* MgTiPtCu (F-43m): EAM (force field) Voigt–Reuss–Hill shear modulus 27.31 GPa, E_Hill 76.36 GPa, elastic stiffness constant C11 134.6 GPa, elastic stiffness constant C12 120.2 GPa, elastic stiffness constant C44 60.73 GPa, Poisson's ratio ν_H in the Hill approximation 0.398
* PbMgSSe (#115): DFT (r2SCAN) volume per atom 30.5 A^3/atom
* RbAlTe2 (#140): DFT (PBEsol) effective mass of electrons 0.34 m_0
* ZrZnAlIn (#47): hybrid DFT (HSE06) density of states within about 0.4 eV of the Fermi energy 0.219 states/eV per atom, maximum zone-centre vibrational frequency of the computational cell 309.0 cm^-1, ΔE_mix vs. P4/mmm ZrZnAl2 and P4/mmm ZrZnIn2 24.64 meV/atom
* Ga2AlP3 (#119), biaxially strained by +3% in the (001) plane, cell otherwise fixed: GFN1-xTB (tight binding) energy difference ΔE with respect to the unstrained lattice 18.00 meV/atom, mean biaxial stress (tension positive) 4.057 GPa
* Cd2Si2AsP3 (C2), on the lattice of Cd2Ge2AsP3: hybrid DFT (HSE06) calculated bandgap energy 2.03 eV
* Y2ScRh3Ni3In3 (#44), biaxially strained by +1% in the (010) plane, cell otherwise fixed: PET-OMAD-S (machine-learned potential) lowest zone-center optical phonon frequency (negative if imaginary) 56.11 cm^-1
* CaHgI2 (R-3m), +3% biaxial strain in the (11-20) plane: TASK calculated bandgap energy 4.97 eV
* Mg5ZnSe (P4/mmm): AM05 density of states within about 0.2 eV of the Fermi energy 0.406 states/eV per atom
* CrPd2Ni3P3 (Amm2): PBEsol+SOC (remark: doubtful: it includes the strain energy of another functional's geometry) ΔE_mix vs. P-62m PdNiP and P-62m CrNiP -26.19 meV/atom
* CuAl3As2Se2 (#115): HLE17 calculated bandgap energy 1.68 eV
* SrSiF6 (strontium fluorosilicate) (#225): hybrid DFT (HSE06) calculated bandgap energy 9.35 eV
* ordered Ga0.375Al0.625Sb (#160): hybrid DFT (HSE06) calculated bandgap energy 1.12 eV
* ordered HgSe0.5Te0.5 (#156), [1-100] axis strained uniaxially by +2.25%: PET-OMAD-S (machine-learned potential) lowest zone-center optical phonon frequency (negative if imaginary) 14.26 cm^-1
* Ni3AgAu2In6 (R-3), +4.5% biaxial strain in the (0001) plane: hybrid DFT (HSE06) volume per atom 21.1 A^3/atom
* Zr4GaGeC2 (#187): DFT (PBEsol) elastic stiffness constant C33 250.6 GPa, elastic stiffness constant C44 101.0 GPa, Poisson's ratio ν_H in the Hill approximation 0.231, aggregate compressional wave velocity V_P 6.374 km s⁻¹, transverse sound velocity v_t of the polycrystalline aggregate 3.768 km s⁻¹, elastic Debye temperature θ_D 489.6 K
* Sn3TaSe6Te2 (#10): r²SCAN+rVV10 mean distance between the tin site and the 6 closest atoms 2.758 Å
* SrCr2C2 (I4/mmm), -0.5% biaxial strain in the (001) plane: DFT (PBEsol) (remark: without LO-TO splitting) highest phonon wavenumber at q = 0 (without LO–TO splitting) 625 cm^-1
* ordered Ba0.2Sr0.6Ca0.2O (#8): DFT (PBEsol) formation energy -2.77 eV atom⁻¹
* AgSn2 (#166): hybrid DFT (HSE06) formation energy 0.10 eV atom⁻¹
* SrCdOSe (#186): DFT (PBEsol) total (electronic + ionic) dielectric constant 11.5
* ordered HgIn0.5Al0.5I2 (#1): DFT (PBEsol) calculated bandgap energy 1.55 eV
* Mo2ReSSe5 (#8), (001) in-plane biaxial strain of -1.6%: r²SCAN+D3(BJ) lattice parameter a 5.580 Å, cell length b 9.637 Å, c-axis lattice parameter 6.751 Å, ρ 7.646 g/cm^3, mean nearest-neighbour (NN) spacing 2.449 Å, shortest S–X distance (X in the first shell) 2.356 Å
* LaCo2Sn2B (#123), in the LaCo2Ga2B lattice: DFT (PBEsol) (remark: without LO-TO splitting) highest phonon wavenumber at q = 0 (without LO–TO splitting) 540 cm^-1
* ZnSc4As4S (R3m): DFT (PBEsol) formation energy -0.79 eV atom⁻¹
* IrNiSn4 (#123), in the CoNiSn4 lattice: hybrid DFT (HSE06) density of states within about 0.2 eV of the Fermi energy 0.229 states/eV per atom
* Ca2ZnY (#99): PET-OMAD-S (machine-learned potential) bulk modulus K 29 GPa
* ordered Mg0.75Cd0.25O (#187): SevenNet-0 (machine-learned potential) Voigt–Reuss–Hill shear modulus 38.22 GPa, E_Hill 103.1 GPa, elastic stiffness constant C11 153.2 GPa, elastic stiffness constant C12 113.7 GPa, elastic stiffness constant C13 78.79 GPa, elastic stiffness constant C33 176.5 GPa
* Ta2MoN3 (#155), [0001] axis strained uniaxially by +2%: WC density of states within about 0.2 eV of the Fermi energy 0.402 states/eV per atom
* TeAsBr (#156): DFT (LDA) volume per atom 26.8 A^3/atom
* RbLiZnTe2 (P3m1): DFT (PBEsol) elastic stiffness constant C13 13.43 GPa, elastic stiffness constant C33 47.58 GPa, elastic stiffness constant C44 15.08 GPa, Poisson's ratio ν_H in the Hill approximation 0.262, aggregate compressional wave velocity V_P 3.139 km s⁻¹, transverse sound velocity v_t of the polycrystalline aggregate 1.784 km s⁻¹
* sulvanite-type copper tantalum telluride: DFT (r2SCAN) lowest zone-center optical phonon frequency (negative if imaginary) 65.08 cm^-1, κ_l,avg (300 K) 4.513 W/m-K, average lattice thermal conductivity of the isotopically pure crystal at 300 K 4.569 W/m-K